Computed values

compound; system; functional; remark; result
Hf diffusion along the (11-21)[1-100] symmetric tilt grain boundary in hcp Ru; -; DFT-PBEsol; the same calculation in r2SCAN missed its lab check; solute segregation energy from the preferred site in bulk ruthenium (negative for binding) -0.52 eV
rupture of the B-N bond of the B(NH2)(OH)-NHB(NH2)2 cluster model of BN by water, aqueous; +3 explicit H2O, pure H2O, associative, not the lowest path found; r2SCAN-D4/SMD//B3LYP-D4; this method missed its lab check; Gibbs free energy barrier at 25 °C (largest rise from the reactants or any preceding minimum) 75.7 kJ/mol
cobalt interstitial in amorphous GeSe; in charge state +1, mean value across supercells; DD-PBE0 on r2SCAN geometries; "not checked against measurements; a learned potential made the glass; charge or spin leaves the guest in some cells; an electronic state is unsure"; migration barrier over 10 Å from the lowest-energy site 1.47 eV
yttrium and molybdenum co-doped HfO2, antipolar orthorhombic phase (Pbca), at 12.5% and 6.25% of cation sites, respectively; relaxed lattice parameters and positions (zero stress), one Hf26Y4Mo2O64 SQS, no configurational averaging; DFT-PBEsol; not checked against measurements; "smallest pseudocubic lattice constant 5.026 angstrom; second-longest pseudocubic lattice parameter 5.075 angstrom; length of the longest pseudocubic cell edge 5.241 angstrom"